DFT results

AuGe3Te4 [#38]; r2SCAN+rVV10; absorption of a small sphere in water (400 to 700 nm): 7.7 μm²/μm³; absorption of a small sphere in water (700 to 1350 nm): 2.3 μm²/μm³
Al3Co4Ta [#139]; DFT-r2SCAN; absorption of a small sphere in water (400 to 700 nm): 10 μm²/μm³; absorption of a small sphere in water (700 to 1350 nm): 5.4 μm²/μm³
Zr6Si2P [#189]; DFT-r2SCAN; absorption of a small sphere in water (400 to 700 nm): 16 μm²/μm³; absorption of a small sphere in water (700 to 1350 nm): 3.7 μm²/μm³
Ni2Y5Te2 [#63]; r2SCAN+rVV10; absorption of a small sphere in water (400 to 700 nm): 19 μm²/μm³; absorption of a small sphere in water (700 to 1350 nm): 8.0 μm²/μm³